First-principles data

formula, space group, case, theory, remark, result
adlayer of dmap on Ni(111), -, "1.32 nm² cell, dmap: 1-dimethylamino-2-propoxide", RPBE//rev-vdW-DF2, "not checked against measurements; a forced packing, past saturation", "E_form per adsorbate (average), coverage 4.5 nm⁻², gas-phase references CH4, H2O, NH3 and H2 7.39 eV"
gaseous CF3CHO, -, name: trifluoroacetaldehyde, binary-encounter-Bethe (BEB) theory on Hartree-Fock orbitals with an ωB97M-V threshold, -, maximum total electron ionization cross section σ_max 7.11 Å²
scandium-doped TiO2 anatase with interstitial lithium (2 Sc in place of Ti and 2 Li_int in 8 formula units), -, "lowest arrangement found, stress-free, space group C2/m, the ideal anatase cell's axes a ≤ b, single domain at 0 K and fixed strain", LDA, the same calculation in r2SCAN+rVV10 missed its lab check; functionals give different space groups, "b-axis large-signal dielectric constant κ for a ±1 MV/cm field swing 92.3; change in polarization along b on applying 1 MV/cm 8.08 μC/cm2; Wst (1 MV/cm, E ∥ b) 3.55 J/cm³"
gas-phase reaction e + SiFI → SiF + I⁺ + 2e, -, -, r²SCAN-D4//ωB97X-D3(BJ), not checked against measurements, thermochemical reaction threshold ΔE(0 K) 13.52 eV
the reaction Al(CH3CH(CH2)CH3)(Cp)* → Al(Cp)* + CH3CH(CH2)CH3* on Al-terminated θ-CuAl2(001), -, -, RPBE//rev-vdW-DF2, this method puts whole depositions too far uphill; a bond is so stretched that an adsorbate may be little more than its pieces, ΔrE for separately adsorbed species -0.45 eV
a-HfO2 with a surface OH coverage of 6.7 per nm², -, "reaction [C6H13S]* + HfCp(NMe2)3 → NMe2* + [C6H13S]Hf(C5H5)(NMe2)2 (HfCp(NMe2)3 = (cyclopentadienyl)tris(dimethylamido)hafnium) at a full inhibitor layer of hexanethiol (bound by HexSH + OH* → C6H13S* + H2O; 4.2 per nm²), 1.19 nm² cell", optB88-vdW//r²SCAN+rVV10, not checked against measurements; one patch of a glass that a learned potential made; other bonds change too; the separated products may be too high, reaction energy between isolated reactants and isolated products 1.17 eV
vacant O site in low-density amorphous InGaZnO4 (mass density 5.24 g/cm³), -, mean over 3 sites with 2 In + 2 Zn around the O site, HSE06, a learned potential made the glass; not checked against measurements; the RPA puts such levels lower in energy, "(0/2+) charge transition level below the CBM 0.33 eV; EC − ε(+2/0) after any downhill hop in each charge state 0.02 eV; trap depth of ε(+2/0) below the CBM, no hop between the two charge states 0.33 eV"
reaction MoCpN(CO)* → MoCp(CO)* + N* on Mo(110), -, -, harmonic transition-state theory on r²SCAN+rVV10//rev-vdW-DF2, "the same calculation in rev-vdW-DF2 missed its lab check on barriers; close to its periodic image, so may depend on the cell's size", "log10 of the reverse rate constant in s⁻¹ at 300 °C, per site at unit coverages 9.2"
polar orthorhombic (Pca21) ZrO2 with Nb on 6.25% of the cation sites and N on 3.12% of the anion sites, -, "stress-free, one quasi-random Zr30Nb2O62N2 cell, single domain, axis 1 the long one and 3 along the polarization as counted from fluorite", HSE06, not checked against measurements, piezoelectric stress constant e33 -1.52 C m⁻²; piezoelectric stress constant e31 -2.55 C m⁻²; piezoelectric stress constant e32 -2.13 C m⁻²; piezoelectric stress constant e15 -0.43 C m⁻²; piezoelectric stress constant e24 0.74 C m⁻²
W (tungsten), Im-3m, "in uniaxial strain normal to (100), lateral lattice held", r2SCAN, -, ΔV/V0 at 1.2% tensile strain 1.2 %; ΔV/V0 at 3% tensile strain 3.0 %; ΔV/V0 at 6% tensile strain 6.0 %; ΔV/V0 at 9% tensile strain 9.0 %; ΔV/V0 at 12% tensile strain 12.0 %; ΔV/V0 at 15% tensile strain 15.0 %
AlSb, F-43m, interstitial Ni, HSE06, a lower state may be missing; this method missed its lab check on levels, "PL FWHM (300 K, electron capture, initial charge +1) 0.26 eV"
gaseous dicobalt hexacarbonyl tert-butylacetylene (CCTBA), -, "C atom (bonded to 4 C), isolated molecule", r²SCAN ΔSCF on r²SCAN+rVV10 geometries, -, "vacuum-referenced C 1s core-level binding energy calibrated against one experimental peak 291.19 eV; C 1s core-level shift with respect to C bound to 4 H atoms in gaseous CH4 0.35 eV; C 1s binding-energy shift excluding final-state relaxation, relative to C coordinated to 4 H in gaseous CH4 1.90 eV; core-hole screening part of the C 1s CLS relative to C coordinated to 4 H in an isolated CH4 molecule -1.55 eV"
H2* → 2 H* on Al/Sc-terminated Al3Sc(111), -, -, r²SCAN+rVV10//rev-vdW-DF2, the same calculation in rev-vdW-DF2 missed its lab check; DFT didn't follow the whole path, "activation barrier relative to the adsorbed reactant 0.43 eV; apparent activation barrier, referenced to the gas-phase reactant 0.13 eV"
Ge(001)-2x1:H, -, "reaction Ge2H6(g) + H* → GeH3* + GeH4(g) (exchange with a surface group; the molecule's Ge atom gives one of its own H atoms to the leaving group, and takes the surface's) at a surface Ge atom, 2.56 nm² cell", r²SCAN+rVV10, -, "bond distance of the new Ge-Ge bond in the product state 2.42 Å; r(Ge-H), bond formed, in the product geometry 1.53 Å"
aqueous cleavage of the Si-O bond of Si(CH2SiH3)(OH)2-OSiH3 (a cluster model of a low-k film or a silane's monolayer) by HF2⁻, -, "3 further explicit waters, etchant at 1 mol/L, associative path", r²SCAN-D4/SMD//B3LYP-D4, this method missed its lab check, ΔG of the product complex vs. separated reactants (25 °C) 4.3 kJ/mol
non-crystalline In–Ga–Zn oxide with [In]:[Ga]:[Zn] = 3:1:2, -, "O atom (bonded to 3 In and 1 Zn; to 2 In and 1 Zn without the defect; 3.06 Å from the defect) at an O vacancy holding one H (charge +1; as H on metal; the missing O was bonded to 3 In and 1 Ga; nearest metals In at 2.0 Å, In at 2.2 Å, In at 2.3 Å, Ga at 2.8 Å and Zn at 3.2 Å)", LAK on r²SCAN geometries, "such values missed their lab check; a learned potential made the glass; the sign means little, as η is near 1", ¹⁷O QCC (C_Q) 2.65 MHz
"single Ni adatom on θ-TaN(0001), with a full layer of NH in the places of the next N", -, -, transition-state theory on rev-vdW-DF2, the same calculation in r2SCAN+rVV10 missed its lab check on barriers; an idealized termination, hop frequency per pathway in the easiest direction at 25 °C 6.9 s⁻¹; hop frequency per pathway in the easiest direction at 100 °C 1900 s⁻¹; hop frequency per pathway in the easiest direction at 250 °C 1.1e+06 s⁻¹; hop frequency per pathway in the easiest direction at 400 °C 4e+07 s⁻¹
gas-phase ligand exchange WH2Cp2 + Zn(C2H5)2 → WH(C2H5)Cp2 + ZnH(C2H5), -, -, transition-state theory with Eckart tunneling on PW6B95-D3(BJ)//ωB97X-D3(BJ), "not checked against measurements; part of the path wasn't followed, so the barrier may be higher", "log10 k at 100 °C (high-pressure limit, k in cm³ molecule⁻¹ s⁻¹) -32.9; log10 k at 200 °C (high-pressure limit, k in cm³ molecule⁻¹ s⁻¹) -29.4; log10 k at 300 °C (high-pressure limit, k in cm³ molecule⁻¹ s⁻¹) -27.0; log10 k at 400 °C (high-pressure limit, k in cm³ molecule⁻¹ s⁻¹) -25.4"
amorphous In2O3, -, "In atom (neighbours O at 2.10, 2.18, 2.22 and 2.32 Å; H at 1.78 Å; nearest metal In at 3.27 Å; 1.77 Å from the defect) at an O vacancy holding one H (charge +1; as H on metal; the missing O was bonded to 4 In; nearest metals In at 1.8 Å, In at 2.6 Å, In at 2.6 Å, In at 3.6 Å and In at 3.6 Å)", LAK on r²SCAN geometries, "such values missed their lab check, which had only other elements; a learned potential made the glass; includes a lasting rearrangement of the glass", ¹¹⁵In NQCC (C_Q) -315 MHz; EFG asymmetry parameter η 0.22
Σ43 (335)[1-10] symmetric tilt grain boundary in CsCl-type IrAl, -, -, r2SCAN, not checked against measurements, separation energy 3.47 J m-2
"a single Ag adatom on bare NiSi(010), in the setting Pnma, whose b is the shortest axis", -, -, r²SCAN+rVV10, "the thin slab distorts; the surface is metastable, as it has a lower form", "closest Si separation at the diffusion saddle point (lowest-barrier hop) 2.43 Å; saddle-point height over the outermost atom of the clean surface, lowest-energy hopping path 1.66 Å; atoms-in-molecules (AIM) charge at the saddle point of the minimum-barrier hop -0.10 e; abs(ms) of the adatom from Hirshfeld partitioning, saddle point of the lowest-barrier hop 0.00 Bohr magnetons"
clean Cu(111) surface, -, "HfI4 adsorbed on a full inhibitor layer of 3-hexyne (bound by hexyne → C6H9* + ½ H2; 2.7 per nm²), 1.48 nm² cell", rev-vdW-DF2//r²SCAN+rVV10, "not checked against measurements; the inhibitors move aside, over an unknown barrier", "molecular E_ads, negative for exothermic adsorption -1.05 eV"
wurtzite aluminum nitride, -, "Mg on the Al site, charge -1, no free-carrier scattering, 1e20 defects/cm³", HSE06 (partly with r²SCAN force constants) + T-matrix and Boltzmann transport, the same calculation in r2SCAN missed its lab check on dopants that give free carriers; the defect's scattering is probably a little low, lattice thermal conductivity perpendicular to the c axis at 300 K 283 W m-1 K-1; κph(300 K) along c 259 W m-1 K-1
"Nb-substituted InGaZnO4 (R3m, 25% of the In sublattice, 3.1×10²¹ cm⁻³)", -, "crystal with Ga and Zn in separate layers, periodic array of neutral dopants, at the undoped r2SCAN lattice, site symmetry 3m, no spin-orbit coupling", TASK on r²SCAN geometries, "the same calculation in HSE06 missed its lab check; another form is close in energy, and other methods may prefer it; dopant states pin the Fermi level, so the carrier count is an estimate", "rigid-band optical mass m*_opt along c of the undoped crystal at matched electron density 0.414 m_e; m*_opt ⊥ c (undoped host, rigid bands, same n) 0.396 m_e"
h-boron nitride, -, vanadium on the B site, DD-RSH-CAM, this method missed its lab check on levels, "ZPL energy for electron capture by the +1 charge state 4.51 eV; dFC (electron capture, initial charge state +1) 0.60 eV; average phonon energy for electron capture in charge state +1 138 meV; Huang–Rhys factor (lower bound) for electron capture in the +1 charge state 4.4; classical CC-diagram barrier to nonradiative electron trapping by a defect of charge +1 6.32 eV; peak emission energy Eem for electron capture at charge +1 (if radiative) 3.91 eV"
non-crystalline In–Ga–Zn oxide with [In]:[Ga]:[Zn] = 2:2:1, -, "O atom (bonded to 2 In, 1 Ga and 1 Zn at 1.91 to 2.17 Å), defect-free, quenched sample 7", LAK on r²SCAN geometries, such values missed their lab check; a learned potential made the glass, ¹⁷O QCC (C_Q) 1.11 MHz
α-alumina, R-3c, "H interstitial neighboring a native O interstitial, charge 0, spin 1/2, about C1 symmetry, nucleus: Al with 6 O at 1.80 to 2.24 Å, 1.8 Å from the atom with the most spin", PBEsol on HSE06 geometries, this charge is never the stable one; the isotropic part lacks core polarization, a_iso(²⁷Al) -11.1 MHz; axial part b of the aluminum-27 hyperfine interaction (A∥ = A_iso + 2b) 1.22 MHz
Zn(CH3)2···N2H4 precursor complex on the gas-phase protolysis pathway to Zn(NH2NH)(CH3) + CH4, -, singlet, PW6B95-D3(BJ)//ωB97X-D3(BJ), not checked against measurements, relative enthalpy at 298 K (vs. separated reactants) -32.4 kJ/mol
gaseous PbF, -, -, PBE0-D3(BJ), spin-orbit coupling is treated only roughly, "coordination bond length Pb-F, central atom to ligand 2.052 Å; intrinsic atomic orbital charge on the central Pb 0.62 e; net Bader charge on the Pb center 0.72 e"
"Hf/C co-substituted wurtzite Al0.75Sc0.25N (2.08% of cation sites Hf, 2.08% of anion sites C)", -, "stress-free, one quasi-random Al35Sc12HfCN47 cell", HSE06, -, longitudinal sound velocity v33^D 8.95 km s⁻¹
"Si0.5Ge0.5(100)-(2×1), with one H on each dimer atom", -, "etch step (*Si)2(*SiH)GeH + HF(g) → (*Si)(*SiH)GeHF + *SiH (HF breaking the Ge-Si back bond), at a site where one Ge atom starts bonded to H at 1.54, Si at 2.40, Si at 2.41, Si at 2.44 Å, 1.22 nm² cell", r²SCAN+rVV10, this method missed its lab check on barriers; a lower path may exist; one random arrangement of the alloy, activation energy from the adsorbed state 1.84 eV; transition-state energy vs. reactants at infinite separation 1.61 eV; activation barrier in the reverse direction 1.35 eV; overall activation barrier (maximum energy increase from any state to a subsequent one) 1.84 eV
a free-standing (001) film of 6 cation layers cut from monoclinic (P21/c) ZrO2, -, with 1 HF taken up on each face per 27 Å² cell, r²SCAN+rVV10, not checked against measurements, "mean cation–anion bond length in cation layer 1 (numbered from the surface, average of the two faces) 2.116 Å; mean cation–anion bond length in cation layer 2 (numbered from the surface, average of the two faces) 2.141 Å; mean cation–anion bond length in cation layer 3 (numbered from the surface, average of the two faces) 2.143 Å"